DFT results

Compound & Symmetry & Case & Theory & Remark & Result \\
\hline
alpha-tin monoxide & - & P_Sn, Δμi = 0 for all elements, relative to the elemental phases & HSE06 hybrid DFT & an unsure finite-size correction; not checked against measurements & ΔHf (EF = E_VBM + Eg/2) 0.51 eV; ground-state defect charge for EF − EV = Eg/2 1 e; formation energy at the VBM for charge state +1 0.33 eV \\
4H-silicon carbide & - & Co_i, Δμi = 0 for all elements, relative to the elemental phases & rev-vdW-DF2 with HSE06 band edges & a lower state may be missing; not checked against measurements & ΔHf (EF = E_VBM + Eg/2) 4.52 eV; ground-state defect charge for EF − EV = Eg/2 0.00 e \\
beta-gallium oxide & No. 12 & Cr_i, Δμi = 0 for all elements, relative to the elemental phases & HSE06 hybrid DFT & a lower state may be missing; a hybrid suits this metal reservoir poorly; not checked against measurements & ΔHf (EF = E_VBM + Eg/2) -0.85 eV; ground-state defect charge for EF − EV = Eg/2 3 e; formation energy at the VBM for charge state +4 -8.08 eV; formation energy at the VBM for charge state +3 -7.19 eV; formation energy at the VBM for charge state +2 -3.63 eV; formation energy at the VBM for charge state +1 0.18 eV \\
wurtzite cadmium selenide & - & O_Se, Δμi = 0 for all elements, relative to the elemental phases & r²SCAN+rVV10 with HSE06 band edges & not checked against measurements & ΔHf (EF = E_VBM + Eg/2) -0.39 eV; ground-state defect charge for EF − EV = Eg/2 0.00 e \\
CdI2-type hafnium disulfide & - & H_S, Δμi = 0 for all elements, relative to the elemental phases & r²SCAN+rVV10 with HSE06 band edges & not checked against measurements & ΔHf (EF = E_VBM + Eg/2) 2.23 eV; ground-state defect charge for EF − EV = Eg/2 1 e \\
silicon carbodiimide nitride (Si2CN4) & No. 41 & B_Si, Δμi = 0 for all elements, relative to the elemental phases & rev-vdW-DF2 with HSE06 band edges & not checked against measurements & ΔHf (EF = E_VBM + Eg/2) 0.98 eV; ground-state defect charge for EF − EV = Eg/2 -1 e \\
α-quartz silica & - & F_O, Δμi = 0 for all elements, relative to the elemental phases & HSE06 hybrid DFT & not checked against measurements & ΔHf (EF = E_VBM + Eg/2) 1.29 eV; ground-state defect charge for EF − EV = Eg/2 1 e; formation energy at the VBM for charge state +1 -2.62 eV; formation energy at the VBM for charge state -1 7.83 eV \\
In3AlAs4 & No. 215 & Mg_Al, ordered compound, μi set to the pure elements & HSE06 hybrid DFT & not checked against measurements & ΔHf (EF = E_VBM + Eg/2) 0.48 eV; ground-state defect charge for EF − EV = Eg/2 -1 e; formation energy at the VBM for charge state -1 0.99 eV \\
anatase TiO2 & I41/amd & Nb on Ti's site, with the pure elements as reservoirs & r²SCAN with HSE06 band edges & not checked against measurements & ΔHf (EF = E_VBM + Eg/2) -0.21 eV; ground-state defect charge for EF − EV = Eg/2 1 e \\
tellurium-I & - & Sb_Te, Δμi = 0 for all elements, relative to the elemental phases & rev-vdW-DF2 with HSE06 band edges & an unsure finite-size correction; not checked against measurements & ΔHf (EF = E_VBM + Eg/2) 0.15 eV; ground-state defect charge for EF − EV = Eg/2 -1 e \\
InAl7N8 & No. 8 & As_i, ordered compound, μi set to the pure elements & HSE06 hybrid DFT & a lower state may be missing; not checked against measurements & ΔHf (EF = E_VBM + Eg/2) 7.32 eV; ground-state defect charge for EF − EV = Eg/2 0.00 e; formation energy at the VBM for charge state +3 2.07 eV; formation energy at the VBM for charge state +1 5.23 eV; formation energy at the VBM for charge state 0 7.32 eV \\
2H-tungsten disulfide & No. 194 & Mg_i, Δμi = 0 for all elements, relative to the elemental phases & r²SCAN+rVV10 with HSE06 band edges & a lower state may be missing; not checked against measurements & ΔHf (EF = E_VBM + Eg/2) 0.43 eV; ground-state defect charge for EF − EV = Eg/2 2 e \\